Computed values

According to DD-PBE0 on HSE06 geometries, the complex formed by Nb replacing Zr and an O interstitial in monoclinic ZrO2 (P21/c, #14) (charge 0, spin 1/2, about C1 symmetry, nucleus: Zr with 8 O at 2.07 to 2.36 Å, 2.12 Å from the atom with the most spin) (remark: this charge is never the stable one; the isotropic part is numerically unsure by about 3 MHz; the isotropic part lacks core polarization) has an isotropic ⁹¹Zr hyperfine coupling a of 15.1 MHz.
According to DD-PBE0 on HSE06 geometries, the complex formed by Sc replacing Hf and Si replacing Hf in ordered Hf0.5Zr0.5O2 (Pc, #7) (polar orthorhombic phase, Hf and Zr in alternate (001) planes, charge 0, spin 1/2, about C1 symmetry, nucleus: Zr with 7 O at 2.01 to 2.50 Å, 2.5 Å from the atom with the most spin) (remark: a lower, rearranged state exists; the isotropic part is numerically unsure by about 3 MHz; the isotropic part lacks core polarization) has an isotropic ⁹¹Zr hyperfine coupling a of 2.14 MHz.